First-principles data

formula  symmetry  system  method  remark  result
O₂* dissociation to 2 O* on Ir(211) + 1.6 MeCp/nm²  -  1.82 nm² cell  optB88-vdW//rev-vdW-DF2  the same calculation in rev-vdW-DF2 missed its lab check on clean surfaces' barriers; an adsorbed state may be short-lived; no saddle was found on the path  barrier along the proposed path, relative to the adsorbed reactant 0.00 eV
interstitial O near the interface of amorphous HfO2 on amorphous InGaZn4O7  -  4.0 Å into the amorphous InGaZn4O7 from interface 2, bonded to 1 O at charge +2, bonded to 4 Zn at charge -2  HSE06  one site in one model; a metastable level; this method missed its lab check; includes rebonding  E − EV of amorphous InGaZn₄O₇ for the vertical -1 → -2 transition 3.08 eV; reorganization energy in the final charge state, q = -1 → -2 1.61 eV; E − EV of amorphous InGaZn₄O₇ for the vertical -2 → -1 transition 0.37 eV; reorganization energy in the final charge state, q = -2 → -1 1.10 eV; mass-weighted displacement ΔQ between charge states -1 and -2 11.7 amu^½ Å
Al₂O₃/Si(001) interface with As substituting the Si of a dangling bond backed by two Si and one O  -  0.6 Å into the Si from interface 2, the lower (001) face of Si against Al2O3  HSE06  one site in one model; this method missed its lab check  (-1/-2) charge transition level above the Si VBM 0.99 eV
amorphous SiO₂ surface with an F coverage of 4.1 nm⁻²  -  ligand transfer F* + Ga(NMe2)3 → NMe2* + GaF(NMe2)2, which hands NMe2 to a top Si atom (originally bonded to 3 O and 1 F), 1.45 nm² cell  RPBE//r2SCAN+rVV10  not checked against measurements; one patch of a glass that a learned potential made; the surface is metastable, as it has a lower form  E_ads before reaction (negative = bound) 0.59 eV
Ga on Al's site near the interface of Al2O3 on GaN(0001)  -  4.9 Å into the amorphous Al2O3 from interface 2, the N face, (000-1), of GaN against Al2O3, at a site bonded to 5 O  HISS  one site in one model; one charge is only metastable; includes a wider rearrangement of the stack; the same calculation in HSE06 missed its lab check  0/-1 trap level above the GaN valence band edge 5.77 eV
gaseous TaCl4(OiPr)  -  name: tetrachloro(isopropoxo)tantalum  G0W0@ωB97X-D3(BJ)//ωB97X-D3(BJ)  not checked against measurements  electron binding energy of occupied level 1, numbered downward from the highest with degenerate levels taken together 10.8 eV; electron binding energy of occupied level 2, numbered downward from the highest with degenerate levels taken together 11.3 eV; electron binding energy of occupied level 3, numbered downward from the highest with degenerate levels taken together 11.5 eV; electron binding energy of occupied level 4, numbered downward from the highest with degenerate levels taken together 11.8 eV; electron binding energy of occupied level 5, numbered downward from the highest with degenerate levels taken together 12.5 eV; electron binding energy of occupied level 6, numbered downward from the highest with degenerate levels taken together 12.9 eV
Ta  Im-3m, No. 229  Cr on Ta's site at the 1/2⟨111⟩ 71° mixed dislocation, Burgers vector 1/2⟨111⟩, line along ⟨111⟩, glide plane (110), one defect per 8.5 Å of line  PBEsol  -  shortest bond length of Cr at the dislocation core 2.42 Å; Löwdin charge on Cr at the dislocation core 0.33 e; lowest-energy site to core center distance 1.4 Å; Voronoi excess volume of its most favourable core site before segregation -4.4 %
an O vacancy with added F near the interface of amorphous Hf0.5Zr0.5O2 on amorphous SiO2  -  0.3 Å into the amorphous Hf0.5Zr0.5O2 from interface 1  HSE06  one site in one model; a metastable level; includes a wider rearrangement of the stack; its depth differs with its charge; this method missed its lab check  thermodynamic transition level ε(0/-1) relative to the valence band maximum of amorphous Hf₀.₅Zr₀.₅O₂ 3.31 eV
pristine InP(110)  -  surface P atom (bonded to 3 In, and to Si of the adsorbate; 0.4 Å below the adsorbate-free surface's top heavy atom) beside reacted SiH2Cl2 (split into ClH2Si (on P) and Cl (on In)), coverage 0.68 per nm²  HSE06 ΔSCF on r2SCAN+rVV10 geometries  its lab check passed, but had no case like this; other products may be lower  binding energy Eb of the phosphorus 2p3/2 level with respect to the vacuum level of the surface without adsorbates (calibrated to one measured line) 133.97 eV; P 2p3/2 CLS relative to the substrate component 0.63 eV
amorphous InGaZnO_x (In/Ga/Zn molar ratio 4/2/3)  -  In atom (neighbours O at 2.03, 2.13, 2.15, 2.20 and 2.21 Å; nearest metal Ga at 2.96 Å; 4.95 Å from the defect) at an O vacancy holding one H (charge 0; as H on metal; the missing O was bonded to 1 In, 1 Ga and 1 Zn; nearest metals Ga at 2.1 Å, Zn at 2.2 Å, In at 2.5 Å, Zn at 3.0 Å and Zn at 3.5 Å)  HSE06 on r2SCAN geometries  not checked against measurements; a learned potential made the glass; it may ionize in a larger cell; this method's Ga and In couplings were 30 to 70% too small in two measured radicals; the isotropic part lacks core polarization; this form is never the stable one in HSE06  ¹¹⁵In Fermi contact hyperfine coupling 197 MHz; weakest principal hyperfine coupling to the indium-115 nucleus 186 MHz; ¹¹⁵In hyperfine coupling tensor principal component (intermediate in magnitude) 187 MHz; largest-magnitude principal value of the ¹¹⁵In hyperfine tensor 219 MHz
single Pt atom on suspended 1H-MoS₂ monolayer with a nearest opposite-face pair of S vacancies at 2% biaxial tension  -  -  RPBE on r2SCAN+rVV10 geometries  the same calculation in r2SCAN+rVV10 missed its lab check; the top is a crossing of two electronic states  relative energy of the permeation transition state (reference: isolated atom) -2.73 eV; ETS for penetration vs. adatom on the pristine sheet -0.45 eV
V_O near the interface of amorphous Al₂O₃ deposited on monolayer MoS₂  -  6.3 Å into the amorphous Al2O3 from interface 2, at a site bonded to 3 Al  r2SCAN+rVV10  one site in one model; shallow levels aren't counted; includes a wider rearrangement of the stack; a lower structure may be missing  energetically favoured defect charge q throughout the energy gap of single-layer MoS₂ 2 e
w-AlN  -  substitutional Fe on the Al site (Fe_Al), charge 0, spin 5/2, about C3v symmetry, nucleus: N with 3 Al at 1.88 to 1.89 Å and 1 Fe at 1.95 Å, 1.95 Å from the atom with the most spin, mean of 3 alike  HSE06  -  principal component of A(¹⁴N) with the smallest absolute value 2.79 MHz; principal component of A(¹⁴N) with the second-largest magnitude 2.91 MHz; ¹⁴N HFC tensor principal value of greatest magnitude 5.47 MHz; part of the ¹⁴N hyperfine constant a_iso due to core-electron spin polarization -1.60 MHz
amorphous oxide of Ga and Zn in the atomic ratio 5:1  -  Ga atom (bonded to 4 O; 3.89 Å from the defect) at an O vacancy holding one H (charge +1; as H on metal; the missing O was bonded to 3 Ga; nearest metals Ga at 1.7 Å, Ga at 2.7 Å, Ga at 2.8 Å, Ga at 3.1 Å and Ga at 3.4 Å)  HSE06 on r2SCAN geometries  such values missed their lab check; a learned potential made the glass  C_Q(⁷¹Ga) -18.4 MHz
otherwise H-passivated (110) surface of Ge  -  band of the Ge-H stretch of GeH bonded to three Ge (one mode per cell) beside the reacting site before the step SiH3CH3(g) → SiH2CH3* + H* (at two bonded surface atoms (bare Ge and bare Ge)), 1.4 nm² cell  PBEsol  -  harmonic frequency ω 1958 cm^-1
WOCl₂I₂ + HI → WOClI₃ + HCl (gas-phase protonolysis)  -  -  PW6B95-D3(BJ)//ωB97X-D3(BJ)  the same calculation in ωB97M-V missed its lab check on transition metals' reaction enthalpies  ΔH_rxn at 298 K 4.6 kJ/mol
RuTi  Pm-3m, No. 221  vacancy-assisted Ni migration, on Ti's site, paired with a vacancy of Ti  RPBE on r2SCAN geometries  not checked against measurements  binding energy of the solute–vacancy pair (positive values mean binding) -0.18 eV
InAlP2  P-4m2  interstitial Cr  r2SCAN  a lower state may be missing  number of unpaired electrons in the +2 charge state 4; number of unpaired electrons in the +1 charge state 5; μ_Cr in the PAW sphere at defect charge state q = +2 3.13 Bohr magnetons; μ_Cr in the PAW sphere at defect charge state q = +1 3.45 Bohr magnetons
decomposition of adsorbed Ru(CH₃C(CH)C(CH₂)CH₃)(CO)₃ to adsorbed Ru(CO)₃ and CH₃C(CH)C(CH₂)CH₃ species on the Al/Ru-terminated (110) surface of RuAl  -  -  rev-vdW-DF2  this method puts whole depositions too far uphill  reaction energy relative to isolated adsorbed species, without coadsorbate interactions -0.28 eV
initially bare Ru(0001), then modified (added O: 11.9 per nm²)  -  recoil ejection of O from the surface, kick along the outward normal to the O atom, which has 3 O-Ru bonds to the surface and is outermost, 0.76 nm² cell at 0 K  r2SCAN  this method missed its lab check on differences between elements' cohesive energies  unrelaxed binding energy of O (cost of removal as a neutral atom, all atoms fixed) 5.06 eV
monoclinic ZrO₂  -  substitutional Pt on the Zr site (Pt_Zr), charge +1, spin 1/2, about C1 symmetry, nucleus: Zr with 7 O at 2.04 to 2.34 Å, 2.34 Å from the atom with the most spin  DD-PBE0 on HSE06 geometries  hardly checked against measurements for such a metal; the isotropic part lacks core polarization  axial hyperfine parameter b of ⁹¹Zr (defined by A∥ = a + 2b) 0.28 MHz
the gas-phase protolysis TaI5 + HBr → TaBrI4 + HI  -  -  ωB97X-D3(BJ)  -  activation entropy at 298 K and 1 bar relative to the separated reactants on the singlet surface -146.5 J/(mol K); zero-point energy of the singlet transition state relative to the separated reactants -4.9 kJ/mol
Ag atom dissolved interstitially in amorphous GeSe₂  -  charge -1, Fermi level at mid-gap, mean over cells' lowest sites  DD-PBE0 on r2SCAN geometries  not checked against measurements; a learned potential made the glass; the guest binds to a flaw of the glass in some cells  solution energy relative to a free Ag atom -2.51 eV
O out-diffusion at the Si/Ti-terminated TiSi(210) surface  -  axes b < c < a, the most weakly bound atom of an adsorbed layer of 10.3 O atoms/nm² (10 per cell), with the others left on the surface, from its most stable site up to 2.15 Å deep to that on the surface  BEEF-vdW + harmonic transition-state theory on rescaled rev-vdW-DF2 geometries and vibrations  not checked against measurements  log₁₀(k/s⁻¹) at 200 °C 3.5; log₁₀(k/s⁻¹) at 300 °C 5.2; log₁₀(k/s⁻¹) at 400 °C 6.4
the reaction SiHCl3* → SiCl3* + H* on Ni-terminated δ-Ni2Si(100) (axes b < a < c) precovered with 5.7 CO per nm²  -  1.05 nm² cell  harmonic transition-state theory on rev-vdW-DF2  this method missed its lab check on clean surfaces' barriers; the layer rearranges into a higher form than its reference, and a lower one may exist; may be too fast, as any rise to the separated fragments isn't counted  log10 of the reactive uptake coefficient at 300 °C, excluding site blocking by the layer -0.1
GaN(0001) surface with 3/4 ML NH₂ and 1/4 ML NH₃ atop Ga, after substitution of Cl for 2.9 NH₂ per nm²  -  1.05 nm² cell  r2SCAN+rVV10  the polar slab has an unscreened field  avg. Bader partial charge prior to modification, surface Ga binding 1 added Cl 1.68 e; mean Bader charge of surface Ga bonded to 1 added Cl, after modification 1.66 e; mean interatomic distance, prior to modification, along the Ga–N back bonds that stay intact, for surface Ga binding 1 added Cl 1.949 Å; mean Ga–N back-bond length after modification, intact back bonds of surface Ga bonded to 1 added Cl 1.928 Å
adsorbate-free Cu(111)  -  reaction Pt(MeCp)Me3 → Pt(MeCp)Me2* + Me* (dissociative adsorption), 0.88 nm² cell  RPBE//r2SCAN+rVV10  r2SCAN+rVV10 missed its lab check on barriers; a higher saddle may lie on the way; crowded by its periodic images  activation barrier from the adsorbed state 0.14 eV; transition-state energy relative to the separated reactants 2.20 eV; overall energy barrier (largest rise from any state to a later one) 2.20 eV
am-Ga₂O₃  -  O atom (bonded to 3 Ga; 3.06 Å from the defect) at an O vacancy (charge 0; the missing O was bonded to 3 Ga; nearest metals Ga at 1.7 Å, Ga at 1.7 Å, Ga at 2.1 Å, Ga at 3.1 Å and Ga at 3.2 Å)  r2SCAN  such values missed their lab check; a learned potential made the glass  electric quadrupole coupling constant C_Q of the O-17 nucleus 6.34 MHz; electric-field-gradient (EFG) asymmetry η 0.36
(0001) face of bare titanium  -  ordered monolayer of the amine C6H7N (R-NH2 → RNH2*, R = phenyl), 3.37 molecules per nm², 1 per cell  r2SCAN+rVV10 on rev-vdW-DF2 geometries  not checked against measurements; r2SCAN+rVV10's magnetism here may be an artefact; a ring has leant over, and binds through its carbons; without spin, though the layer may be magnetic  monolayer formation energy per molecule from the uncoated substrate and the vapor (negative values favorable) -3.71 eV
Al(CH₃)₃ on CH₃-precovered Rh(111) (7.0 CH₃/nm²)  -  1.01 nm² cell  r2SCAN+rVV10//rev-vdW-DF2  the slab's lower magnetic state isn't used; a rough estimate, and no saddle; the path's top lies elsewhere  energy cost of forcing the molecule through the layer, with respect to the gas 0.40 eV
monoclinic HfO₂  -  Sn–Ti defect pair (Sn_Hf–Ti_Hf), charge -1, spin 1/2, about C1 symmetry, nucleus: O with 1 Hf at 2.01 Å, 1 Ti at 2.04 Å and 1 Sn at 2.08 Å, 2.04 Å from the atom with the most spin  HSE06  -  smallest-magnitude principal value of the ¹⁷O hyperfine tensor 1.50 MHz; ¹⁷O principal hyperfine coupling constant (middle by magnitude) 6.25 MHz; ¹⁷O principal hyperfine coupling constant (largest in magnitude) 6.36 MHz; core contribution to the ¹⁷O Fermi contact term -0.35 MHz
bare Au(111)  -  Cl atom (in Cl4Mo; bonded to Mo, and to Au of the surface; one of 2 alike) of the adsorbed product of the step MoCl5 → MoCl4* + Cl*, coverage 0.86 per nm²  RPBE ΔSCF on r2SCAN+rVV10 geometries  its lab check passed, but had no case like this; the real surface's full reconstruction is left out; the product may have lower forms  Cl 2p3/2 binding energy (referenced to the Fermi level, calibrated to one measured line) 197.67 eV